{"compound": "bare Co(0001)", "system": "reaction HfCl4 → HfCl3* + Cl* at a full inhibitor layer of ethanol (bound by EtOH → C2H5O* + ½ H2; 5.4 per nm²), 1.47 nm² cell, gas at 10 Pa", "method": "transition-state theory on r2SCAN+rVV10", "remark": "not checked against measurements; from a constrained structure, not a true saddle; the inhibitors move aside, over an unknown barrier; the product can fall back, so it assumes a further step that takes 1 s; the top may be a constrained point on the way into the layer; with estimated vibrations", "base-10 logarithm of the per-site net rate in s⁻¹ at 150 °C, assuming no competing reactions": -2.6, "base-10 logarithm of the per-site net rate in s⁻¹ at 250 °C, assuming no competing reactions": -4.5, "base-10 logarithm of the per-site net rate in s⁻¹ at 350 °C, assuming no competing reactions": -5.7}
{"compound": "an N dangling bond (backed by two Si) near the interface of Si3N4 on Si(001)", "system": "3.3 Å into the amorphous Si3N4 from interface 1, total charge 0, reaction: N• + H2 → N-H + H", "method": "RPBE", "remark": "one path at one site in one model; an end point may not be fully relaxed; more than one step, with one saddle converged; not checked against measurements", "reverse activation energy [eV]": 0.19}
{"compound": "a shorted capacitor of wurtzite AlN (0001) between Hf(0001) electrodes", "system": "8 cation planes thick, hcp Hf strained to fit the film, single domain, at the interface that the polarization points toward", "method": "r2SCAN+rVV10", "remark": "not checked against measurements; an interface reacted", "interfacial Al–Hf contact density (Al in the film, Hf in the electrode) [per nm²]": 36.0, "smallest interatomic separation between film-side Al and electrode-side Hf [angstrom]": 3.02, "average Al–Hf contact length (Al in the film, Hf in the electrode) [angstrom]": 3.02}
{"compound": "gas-phase ion-pair process e⁻ + In(O2CH)2 → In(O2CH)⁺ + O2CH⁻ + e⁻", "method": "r2SCAN-D4//ωB97X-D3(BJ)", "remark": "not checked against measurements", "thermochemical onset at 0 K [eV]": 7.85}
{"compound": "O-precovered Ru(0001) (0.25 ML, hcp sites, 2×2)", "system": "C atom (bonded to N and 3 C) of intact adsorbed tBuNH2, at a coverage of 0.99/nm²", "method": "r2SCAN on r2SCAN+rVV10 geometries", "Bader charge on C in the ground state [e]": 0.36}
{"compound": "an isolated pair of neutral Cl and Rb atoms", "system": "lowest electronic state found, relative to the separate atoms", "method": "scalar-relativistic r2SCAN", "remark": "not checked against measurements", "pair interaction energy at an interatomic distance of 0.5 Å [eV]": 1221.8, "pair interaction energy at an interatomic distance of 0.6 Å [eV]": 694.4, "pair interaction energy at an interatomic distance of 0.7 Å [eV]": 433.4, "pair interaction energy at an interatomic distance of 0.8 Å [eV]": 285.5, "pair interaction energy at an interatomic distance of 0.9 Å [eV]": 192.0, "pair interaction energy at an interatomic distance of 1 Å [eV]": 129.0}
{"compound": "a free-standing (-111) film of 6 cation layers cut from monoclinic (P21/c) HfO2", "system": "bare, doped with 2 Sm for Hf and 1 O vacancy per 44 Å² cell, dopants in the middle layers", "method": "r2SCAN+rVV10", "remark": "not checked against measurements", "solution energy (taking up bixbyite Sm2O3 and giving off monoclinic HfO2) [eV per Sm]": 0.891, "absolute difference in vacuum-level step between the doped and undoped films [eV]": 0.64}
{"compound": "hexagonal WC", "space_group": "P-6m2", "system": "WC-type, (10-10)[-12-10] shear, other stress components relaxed", "method": "r²SCAN", "τ_true at shear strain γ = 1.4% [GPa]": 3.45, "τ_true at shear strain γ = 3.5% [GPa]": 8.70, "τ_true at shear strain γ = 7% [GPa]": 17.0, "τ_true at shear strain γ = 10.5% [GPa]": 25.1, "τ_true at shear strain γ = 14% [GPa]": 32.1, "τ_true at shear strain γ = 17.5% [GPa]": 37.5}
{"compound": "Y- and Nb-codoped o-HfO2 (Pca2₁), Y at 3.12% and Nb at 3.12% of the cation sublattice", "system": "cell and ions relaxed to zero stress, single Hf30YNbO64 SQS cell, single-domain state, 1 along the long axis, 3 along P measured from the fluorite phase", "method": "r2SCAN+rVV10", "remark": "not checked against measurements", "C11 [GPa]": 399, "C22 [GPa]": 412, "C33 [GPa]": 399, "C23 [GPa]": 133, "C13 [GPa]": 116, "C12 [GPa]": 154}
{"compound": "pristine RuAl (110) facet", "system": "surface Ru atom (bonded to H, 6 Al and 4 Ru; level with the adsorbate-free surface's top heavy atom; one of 2 alike) beside reacted Ru(EtCp)2 (split into C14H17Ru (on Al and Ru) and H (on Ru)), at a coverage of 1.00/nm²", "method": "RPBE ΔSCF on r2SCAN+rVV10 geometries", "remark": "its lab check passed, but had no case like this; its calibration, in a metal, may not carry over; other products may be lower", "Ru 3d5/2 core-electron binding energy (CEBE) from EF on a scale anchored to one measured line [eV]": 278.64}
{"compound": "cubic TlMg2Li", "space_group": "Fm-3m", "system": "structure optimized with r2SCAN", "method": "LAK + Boltzmann transport with a constant relaxation time", "remark": "the same calculation in r2SCAN missed its lab check on Hall coefficients for a constant mean free path; the lattice has imaginary phonons at 295 K in one or more functionals", "295 K ordinary Hall coeff. (low field, − for electrons, + for holes) [×10⁻¹⁰ m³/C]": 7.54}
{"compound": "polar Ab Bc configuration of parallel bilayer BN", "system": "P⊥ = 1 GPa, sites bottom → top, anions uppercase", "method": "optB86b-vdW", "remark": "not checked against measurements; sensitive to the choice of valence shells", "vdW gap d_vdW (atomic plane to atomic plane) [angstrom]": 3.183}
{"compound": "MoO2Cl2/fluorinated m-HfO2(-111) (18.3 F nm⁻²)", "system": "associative (non-dissociative) adsorption at 0.76 nm⁻²", "method": "HSE06-D3//r2SCAN+rVV10", "remark": "not checked against measurements; the surface is metastable, as it has a lower form; a bond of the surface opens", "adsorption energy (negative if bound) [eV]": -1.22}
{"compound": "gas-phase I-loss channel [ZnBrI]⁺ → [ZnBr]⁺ + I", "method": "ωB97M-V//ωB97X-D3(BJ)", "remark": "not checked against measurements", "D(0 K) [eV]": 1.99}
{"compound": "hexagonal SiC", "space_group": "P63mc", "system": "TED, 4H form, slip vector 1/3⟨11-20⟩ on (1-100), line sense along [0001], best core structure found by energy, cores of the dipole array 11 Å apart", "method": "r²SCAN", "remark": "the same calculation in HSE06 missed its lab check", "E_HOMO − E_VBM(bulk) over both dislocation cores, with bulk Eg = 2.61 eV [eV]": 0.38, "lowest unoccupied level relative to the bulk VBM (over both cores, bulk band gap 2.61 eV) [eV]": 1.74}
{"compound": "Cu2O(100) with 5.6 bridging OH/nm² (model of native copper oxide)", "system": "reaction O-H* + Ru(tmm)(CO)3 → O-Ru(CO)3(tmm·H)* (Ru(tmm)(CO)3 = tricarbonyl(trimethylenemethane)ruthenium) at a full inhibitor layer of aniline (bound by aniline + OH* → C6H6N* + H2O; 4.2 per nm²), less one molecule per cell,, 1.43 nm² supercell", "method": "rev-vdW-DF2//r2SCAN+rVV10", "remark": "not checked against measurements; from a constrained structure, not a true saddle", "apparent activation energy relative to the separated reactants [eV]": 1.46, "ETS − EIS, with the adsorbed state as initial state (IS) [eV]": 1.95, "ΔETS, inhibited minus uninhibited surface, each at its best site [eV]": 1.06}